Crystal, Symmetry, System, experiment, Functional, Remark, Surface energy γ [J/m²]
(100)-oriented tetragonal ZrO2 surface, -, t_film = 7.2 Å, "ZrO2 (tetragonal, P42/nmc): mean surface energy 0.9 J/m² (powder, nanostructure, surface enthalpy, nanocrystalline, area from XRD crystallite size, oxide melt solution calorimetry)", PBEsol, doubtful: it includes the strain energy of another functional's geometry, 1.06
Zr3CN, R-3, "(0001) surface, 10.5 Å film", -, PBEsol, -, 2.98
SnGeO4, P21/c, "(001) surface, 7.4 Å film", -, SevenNet-0 (machine-learned potential), -, 1.16
(100)-oriented alpha-ZrSi surface, Pnma, t_film = 13.9 Å, -, r2SCAN, doubtful: it includes the strain energy of another functional's geometry, 2.49
SrPd2Ge2, I4/mmm, "(100) surface, 8.7 Å film", -, PBE, doubtful: it includes the strain energy of another functional's geometry, 0.86
wurtzite InSb, P63mc, "(10-10) surface, 7.9 Å film", -, SevenNet-l3i5+D3(BJ) (machine-learned potential), -, 0.43
(11-20)-oriented CoAgAl4 surface, R-3m, t_film = 8.3 Å, -, r2SCAN, doubtful: it includes the strain energy of another functional's geometry, 1.33
(11-20)-oriented In3PAs2 surface, P3m1, t_film = 4.3 Å, -, PBE, -, 0.39
(11-20)-oriented CdHgZn2S4 surface, P3m1, t_film = 6.0 Å, -, vdW-DF-cx, doubtful: it includes the strain energy of another functional's geometry, 0.57
(110)-oriented rock-salt LaSe surface, -, t_film = 12.8 Å, -, PBEsol, -, 1.00
NiCuAl3, P3m1, "(11-20) surface, 4.1 Å film", -, PBE, doubtful: it includes the strain energy of another functional's geometry, 1.36
(001)-oriented C49 TiSi2 surface, -, t_film = 10.6 Å, -, LDA, -, 1.91